{"compound": "orthorhombic TaW3S8", "space_group": "Pmm2", "system": "Bi substituting for W (site 3 of 3), 1 out of 6", "method": "r2SCAN+D3(BJ)", "substitutional energy [eV]": 5.86}
{"compound": "GeSe", "system": "Te substituting for Se in a sheet, 1 out of 18", "method": "PBE", "substitutional energy [eV]": 0.38}
{"compound": "rhombohedral Li5NCl2", "space_group": "R-3m", "system": "C substituting for N, 1 out of 4", "method": "PBEsol", "substitutional energy [eV]": 4.02}
{"compound": "chalcopyrite MgSiAs2", "space_group": "I-42d", "system": "P substituting for As, 1 in 16", "method": "r2SCAN", "substitutional energy [eV]": -0.17}